DFT results

- FeCoNi2 in Pmmm: EAM (force field) arithmetic mean of the Voigt and Reuss shear moduli 64.42 GPa, Hill-averaged Young's modulus 170.7 GPa, ν (Hill average) 0.325, longitudinal sound speed in the polycrystalline material 5.352 km s⁻¹, aggregate shear-wave velocity V_S 2.726 km s⁻¹, Debye temperature derived from elastic moduli 407.4 K
- Cu3Al in Pmmn, (100) surface, 6.3 Å film: GGA-PBEsol electron work function 4.84 eV
- ordered In₀.₅Ga₀.₅N in Cm: PET-OMAD-S (machine-learned potential) heat of formation -0.29 eV per atom
- (112̄0) O3-LiCoO₂ surface, t_film = 5.6 Å: LAK CBM depth below vacuum 4.26 eV
- CsSrICl2 in P4mm: GGA-PBEsol (remark: doubtful: it includes the strain energy of another functional's geometry) ΔE_mix vs. P1 CsSrCl₃ and P1 CsSrI₃ -13.46 meV atom⁻¹
- K₄SnTe₄ in P4̄3m, As incorporated on the Te sublattice, As doping level: 25%: r²SCAN0 calculated energy gap between occupied and unoccupied states 0.000 eV, M_tot per cell 1 μ_B, maximum site-projected spin moment 0.401 μ_B
- (100) theta-Al₂O₃ surface, t_film = 22.9 Å: r²SCAN ionization potential 7.11 eV
- Ta2NbN3 in Amm2, (010) surface, 7.3 Å film: r²SCAN (remark: doubtful: it includes the strain energy of another functional's geometry) E_surf 3.36 J/m2